| formula | symmetry | theory | computed lowest direct bandgap [eV] |
|---|---|---|---|
| Na6BiSb | P4/nmm | r²SCAN+rVV10 | 0.68 |
| Cs2PoBr6 | Fm-3m | HSE | 3.44 |